First-principles data

## hexagonal Nb4NiInC2 in P-6m2, (11-20)-oriented surface, t_film = 6.2 Å
DFT-r2SCAN results
γ_surf: 2.31 J/m^2

## MgYPd in P-62m, (10-10) surface, 12.8 Å film
PET-MAD-S 1.6 (machine-learned potential) results
γ_surf: 1.21 J/m^2

## tetragonal Ba2IrO4 in I4/mmm, (0 0 1)-oriented surface, t_film = 19.8 Å
DFT-PBEsol results
γ_surf: 0.45 J/m^2

## tetragonal ordered AlP0.4Sb0.6 in I-4m2, (1 0 0)-oriented surface, t_film = 6.2 Å
DFT-HSE06 results
remark: doubtful: it includes the strain energy of another functional's geometry
γ_surf: 0.73 J/m^2

## trigonal Sc2Hf3N4 in P-3m1, (10-11)-oriented surface, t_film = 8.1 Å
HSE12s results
remark: doubtful: it includes the strain energy of another functional's geometry
γ_surf: 2.37 J/m^2

## orthorhombic BaCaCdAs2 in Cmc2_1, (1 0 0)-oriented surface, t_film = 8.8 Å
DFT-PBEsol results
γ_surf: 0.86 J/m^2

## monoclinic In4GaPAs4 in Cm, (0 1 0)-oriented surface, t_film = 4.2 Å
MACE-MPA-0 (machine-learned potential) results
γ_surf: 0.42 J/m^2

## hexagonal K2HfH6 in P-62m, (10-10)-oriented surface, t_film = 16.3 Å
DFT-PBEsol results
γ_surf: 0.42 J/m^2

## orthorhombic KBa2BiO5 in Immm, (1 0 0)-oriented surface, t_film = 8.6 Å
DFT-HSE06 results
γ_surf: 0.49 J/m^2

## hexagonal MgCdZnSe3 in P6_3mc, (10-10)-oriented surface, t_film = 10.8 Å
GAM results
remark: doubtful: it includes the strain energy of another functional's geometry
γ_surf: 0.27 J/m^2

## orthorhombic TaRh in Pmma, (1 0 0)-oriented surface, t_film = 20.4 Å
r2SCAN-L results
remark: doubtful: it includes the strain energy of another functional's geometry
γ_surf: 2.22 J/m^2

## Hf4AlC2Te in P-6m2, (11-20) surface, 5.0 Å film
optB88-vdW results
remark: doubtful: it includes the strain energy of another functional's geometry
γ_surf: 1.98 J/m^2

## orthorhombic AuSn4Sb3 in Pmn2_1, (0 1 0)-oriented surface, t_film = 8.0 Å
DFT-PBEsol results
γ_surf: 0.36 J/m^2

## monoclinic PtTe5 in P2/m, (1 0 0)-oriented surface, t_film = 15.3 Å
DFT-r2SCAN results
γ_surf: 0.25 J/m^2

## B19 TiAu, (1 0 0)-oriented surface, t_film = 4.6 Å
DFT-r2SCAN results
γ_surf: 1.59 J/m^2

## LiSrBi in Pnma, (100) surface, 16.2 Å film
DFT-r2SCAN results
remark: doubtful: the cells may differ in a second way, such as a distortion that only some of them made, so their differences needn't come from the stated change
γ_surf: 0.80 J/m^2

## cubic TaOsSb in F-43m, (1 1 0)-oriented surface, t_film = 10.9 Å
r2SCAN+SOC results
remark: doubtful: it includes the strain energy of another functional's geometry
γ_surf: 2.14 J/m^2

## TaAs2 in I4/mmm, (100) surface, 10.2 Å film
MS1 results
remark: doubtful: it includes the strain energy of another functional's geometry
γ_surf: 1.38 J/m^2

## tetragonal ThFe2Ge2 in I4/mmm, (1 0 1)-oriented surface, t_film = 7.5 Å
rVV10 results
remark: doubtful: it includes the strain energy of another functional's geometry
γ_surf: 1.86 J/m^2

## RbKCd2As2 in P-3m1, (11-20) surface, 4.5 Å film
DFT-PBEsol results
γ_surf: 0.39 J/m^2

## cubic Ra2Si in Fm-3m, (1 1 0)-oriented surface, t_film = 11.4 Å
DFT-r2SCAN results
γ_surf: 0.44 J/m^2

## Ba2YOsO6 in Fm-3m, (110) surface, 8.8 Å film
DFT-PBEsol results
remark: not the ground state; doubtful
γ_surf: 1.37 J/m^2

## Ca2MgRh3 in P63/mmc, (10-10) surface, 9.5 Å film
r2SCAN+rVV10 results
γ_surf: 1.45 J/m^2

## tetragonal SmNi2Ge2 in I4/mmm, (1 0 0)-oriented surface, t_film = 4.1 Å
CHGNet 0.3.0 (machine-learned potential) results
γ_surf: 0.84 J/m^2